1. YNi2Ge (R-3m): PBEsol E$_{form}$ -0.61 eV/atom
2. Ba$_{4}$PoTe$_{3}$ (Pm-3m): r²SCAN+D4 (remark: without LO-TO splitting) top zone-centre optical mode 100 cm⁻¹
3. Cd3PBrI2 (Pm), -0.75% uniaxial strain along [010]: r2SCAN (remark: without LO-TO splitting) top zone-centre optical mode 345 cm⁻¹
4. NaCrTiS$_{4}$ (sodium chromium titanium sulfide) (Cm): r2SCAN frequency of the lowest Γ-point optical mode (negative values denote imaginary frequencies) -62.93 cm⁻¹
5. BaAuIn$_{3}$ intermetallic (I4mm), +2% isotropic strain within the (110) plane: PET-MAD-S 1.6 (machine-learned potential) strain energy 5.509 meV/atom, mean biaxial stress (tension positive) 1.564 GPa
6. Sr₂CdMoO₆ (I4/m), fixed Sr₂ZnMoO₆ cell: HSE06 calculated minimum direct band gap 3.893 eV
7. TaCa$_{4}$SbN$_{6}$ (C2): r²SCAN+SOC V/N 15.7 Å^3/atom
8. Sc$_{2}$TmO$_{4}$I (P4/mmm): PBEsol V/N 15.5 Å^3/atom
9. CaZrO$_{3}$ (calcium zirconium oxide) (Pm-3m), in the unit cell of CaGeO$_{3}$: HSE06 calculated minimum direct band gap 4.869 eV
10. BaMgAu (P4/nmm): LDA (remark: doubtful: it relaxed to a cell whose proportions differ from the given one's by over 8%) V/N 27.3 Å^3/atom
11. ordered Hf$_{0.5}$Ti$_{0.5}$SiO$_{4}$ (C222), uniaxially strained by -2.25% along [010]: PBEsol frequency of the lowest Γ-point optical mode (negative values denote imaginary frequencies) 120.4 cm⁻¹
12. Tl$_{2}$PBi (I-42d): r²SCAN+SOC V/N 33.7 Å^3/atom
13. K2CdFCl3 (Immm): r2SCAN effective mass of electrons 0.48 m0
14. Ag$_{3}$CuS$_{2}$ (silver copper sulfide) (R-3m): LDA frequency of the lowest Γ-point optical mode (negative values denote imaginary frequencies) -41.70 cm⁻¹
15. InCd$_{2}$NaSe$_{2}$S$_{2}$ (Fmm2): r2SCAN directional harmonic mean hole mass ⟨1/m$_{h}$*⟩⁻¹ 0.463 m0, maximum phonon frequency at Γ (simulation cell) 303.1 cm⁻¹, ΔE$_{mix}$ vs. I-42m NaCd$_{2}$InS$_{4}$ and I-42m NaCd$_{2}$InSe$_{4}$ 3.031 meV/atom
16. ScAl$_{2}$N$_{3}$ (scandium aluminum nitride) (Imm2): vdW-DF-C09 directional harmonic mean hole mass ⟨1/m$_{h}$*⟩⁻¹ 2.118 m0